Compound & Symmetry & Theory & Result & experiment \\
\hline
Ba4As2O & I4mm & r2SCAN+rVV10 & mass per unit volume 5.22 g cm⁻³; signed distance to the hull of all other phases (positive above) -30 meV per atom; cohesive energy (E_coh) 4.36 eV/atom & - \\
Th3ScSn3Bi & R3m & DFT-r2SCAN & mass per unit volume 8.56 g cm⁻³; signed distance to the hull of all other phases (positive above) 64 meV per atom; cohesive energy (E_coh) 4.90 eV/atom; N(EF) 0.25 per eV per atom & - \\
Ti3TcH4 & P4/mmm & DFT-r2SCAN & mass per unit volume 5.60 g cm⁻³; signed distance to the hull of all other phases (positive above) -4 meV per atom; N(EF) 0.17 per eV per atom & - \\
YNi2SiP & I4mm & DFT-r2SCAN & mass per unit volume 6.17 g cm⁻³; signed distance to the hull of all other phases (positive above) 49 meV per atom; cohesive energy (E_coh) 5.31 eV/atom; N(EF) 0.39 per eV per atom & - \\
KRbSiO3 & P21 & DFT-r2SCAN & mass per unit volume 3.33 g cm⁻³; cohesive energy (E_coh) 4.96 eV/atom & - \\
1T-titanium diselenide & - & optB86b-vdW & mass per unit volume 5.31 g cm⁻³; N(EF) 0.31 per eV per atom & density 5.26 g/cm³ (hexagonal) \\
MgZnS2 & I-42d & DFT-r2SCAN & mass per unit volume 3.03 g cm⁻³; signed distance to the hull of all other phases (positive above) 26 meV per atom; cohesive energy (E_coh) 3.58 eV/atom & - \\
Co2SrSiP & I4mm & r2SCAN+rVV10 & mass per unit volume 5.43 g cm⁻³; cohesive energy (E_coh) 4.71 eV/atom; N(EF) 0.422 per eV per atom & - \\
potassium iodate & P1 & DFT-r2SCAN & mass per unit volume 3.98 g cm⁻³; signed distance to the hull of all other phases (positive above) -95 meV per atom; cohesive energy (E_coh) 3.12 eV/atom & KIO3 (monoclinic): density 3.93 g/cm³ (305 K) \\
TaTiO4I & Pmm2 & r2SCAN+rVV10 & mass per unit volume 6.15 g cm⁻³; signed distance to the hull of all other phases (positive above) 151 meV per atom; cohesive energy (E_coh) 6.38 eV/atom & - \\
lithium gallium fluoride (LiGa2F5) & C2 & DFT-r2SCAN & mass per unit volume 3.00 g cm⁻³; cohesive energy (E_coh) 4.11 eV/atom & - \\
strontium gallium fluoride (SrGaF) & Cmcm & DFT-r2SCAN & mass per unit volume 4.48 g cm⁻³; signed distance to the hull of all other phases (positive above) 136 meV per atom; cohesive energy (E_coh) 4.12 eV/atom; N(EF) 0.21 per eV per atom & - \\
Mg-Zn compound MgZn7 & P-6m2 & DFT-r2SCAN & mass per unit volume 6.74 g cm⁻³; signed distance to the hull of all other phases (positive above) 68 meV per atom; cohesive energy (E_coh) 1.50 eV/atom; N(EF) 0.24 per eV per atom & - \\
silver titanium iodide (AgTiI5) & I-4 & r2SCAN+rVV10 & mass per unit volume 4.98 g cm⁻³; signed distance to the hull of all other phases (positive above) 75 meV per atom; cohesive energy (E_coh) 2.80 eV/atom & - \\
copper tin telluride (Cu2SnTe3) & Imm2 & r2SCAN+rVV10 & mass per unit volume 6.16 g cm⁻³; signed distance to the hull of all other phases (positive above) 18 meV per atom; cohesive energy (E_coh) 3.36 eV/atom; N(EF) 0.07 per eV per atom & Cu2SnTe3 (cubic, F-43m): density 6.23 g/cm³ \\
Li3IrAl2 & P-3m1 & DFT-r2SCAN & mass per unit volume 4.97 g cm⁻³; signed distance to the hull of all other phases (positive above) 21 meV per atom; cohesive energy (E_coh) 3.67 eV/atom; N(EF) 0.42 per eV per atom & - \\
BaTlPbH & P3m1 & DFT-HSE06 & mass per unit volume 8.01 g cm⁻³; signed distance to the hull of all other phases (positive above) 69 meV per atom & - \\
sodium dysprosium titanium oxide (NaDyTi2O6) & Pmn21 & DFT-r2SCAN & mass per unit volume 5.72 g cm⁻³; signed distance to the hull of all other phases (positive above) 28 meV per atom & - \\
Zn2GeMo2O8 & P63cm & DFT-r2SCAN & mass per unit volume 6.21 g cm⁻³; signed distance to the hull of all other phases (positive above) 9 meV per atom; cohesive energy (E_coh) 5.05 eV/atom & - \\
Sr-Ni-Au compound Sr4NiAu & Pmc21 & DFT-PBEsol & mass per unit volume 4.74 g cm⁻³; N(EF) 0.73 per eV per atom & - \\
Na2LiAuTe2 & C2/c & r2SCAN+rVV10 & mass per unit volume 4.97 g cm⁻³; signed distance to the hull of all other phases (positive above) 33 meV per atom; cohesive energy (E_coh) 2.96 eV/atom & - \\
scandium carbodiimide & R-3c & DFT-r2SCAN & mass per unit volume 2.35 g cm⁻³; signed distance to the hull of all other phases (positive above) -67 meV per atom; cohesive energy (E_coh) 6.28 eV/atom & - \\
potassium sodium fluoride (K3NaF4) & Pm-3m & DFT-r2SCAN & mass per unit volume 2.56 g cm⁻³; signed distance to the hull of all other phases (positive above) 58 meV per atom; cohesive energy (E_coh) 3.77 eV/atom & - \\
Sr-åkermanite (strontium magnesium disilicate) & - & DFT-r2SCAN & mass per unit volume 3.68 g cm⁻³; signed distance to the hull of all other phases (positive above) -18 meV per atom; cohesive energy (E_coh) 6.12 eV/atom & - \\